DFT results

- InAu2Sb3 (Imm2): PET-OMat-S (machine-learned potential) K0 55 GPa
- L12 NbRu3 (Pm-3m), -1.2% uniaxial strain along [110]: r²SCAN V/N 14.5 Å^3/atom
- CdInGaGeN₄ (I-4, No. 82), -2% [100] uniaxial strain: MS0 hole effective mass mh* harmonically averaged over directions 0.247 m_e, ΔE vs. the undeformed cell 2.219 meV/atom, uniaxial stress σ (positive in tension) -2.522 GPa
- CsTmO₂ (R-3m, No. 166): MACE-MPA-0 (machine-learned potential) (remark: without LO-TO splitting) highest optical phonon frequency at Γ 444 cm⁻¹